HgPb4Se5 (R-3m) by hybrid DFT (HSE06) → ρ_calc 8.435 g/cc, ⟨d_NN⟩ 3.022 Å, cell length a 4.309 Å, c-axis lattice parameter 52.30 Å, mean Hg-site bond distance (CN = 6) 2.920 Å
Pd5CrAs (P4/mmm) by DFT-PBEsol (remark: not the ground state) → ρ_calc 10.35 g/cc, ⟨d_NN⟩ 2.553 Å, cell length a 3.923 Å, c-axis lattice parameter 6.869 Å, Pd-site bond distance averaged over the first neighbor shell 2.716 Å
Mo15Ta (Pm-3m), (001) plane strained biaxially by +1.5% by DFT (r2SCAN) → ρ_calc 10.45 g/cc, ⟨d_NN⟩ 2.747 Å, shortest Ta–neighbor distance in the first coordination shell 2.772 Å, longest Ta bond length in the first coordination shell 2.772 Å, strain perpendicular to the (001) plane -0.841 %
CoRh2 (C2/m) by DFT (r2SCAN) → ρ_calc 11.22 g/cc, ⟨d_NN⟩ 2.576 Å, cell length a 9.641 Å, b 2.676 Å, c-axis lattice parameter 6.274 Å, lattice parameter β (conventional cell) 104.4 degrees